First-principles data

According to DFT (LDA), BS (R3m) has a formation energy per atom of -0.52 eV/atom.
According to DFT-r2SCAN, indium copper antimonide (InCuSb$_{2}$) (Cmmm, no. 65) has a lowest zone-center optical phonon frequency (negative if imaginary) of 39.38 cm⁻¹.
According to MACE-MPA-0 (machine-learned potential), MgPt$_{6}$Ga intermetallic (P4/mmm, no. 123) has a VRH shear modulus G of 64.96 GPa, an E$_{VRH}$ of 174.8 GPa, a C11 of 238.8 GPa, a C12 of 164.3 GPa, a C13 of 162.7 GPa and a C33 of 243.6 GPa.
According to DFT-PBEsol, V$_{2}$CGe (R$\bar{3}$m, no. 166) has a lowest zone-center optical phonon frequency (negative if imaginary) of 108.9 cm⁻¹.
At the DFT-HSE06 level, SnSi$_{4}$O$_{9}$ (C2, no. 5) (same cell size and shape as SnGe$_{4}$O$_{9}$) shows a calculated direct gap E$_{g}$,dir of 5.027 eV.
According to optB88-vdW, zirconium tungsten sulfide (ZrWS$_{4}$) (P2/m, no. 10) (remark: without LO-TO splitting) has a highest optical phonon frequency at Γ of 358 cm⁻¹.
At the r2SCAN-L level, SrCdS$_{2}$O$_{8}$ (R$\bar{3}$, no. 148) shows a cell volume per atom of 12.6 Å³/atom.
According to vdW-DF3-opt1, HfSeH$_{2}$ (R3m, no. 160) (ε$_{biax}$ = -1.5% in the (0001) plane) (remark: without LO-TO splitting) has a highest optical phonon frequency at Γ of 1483 cm⁻¹.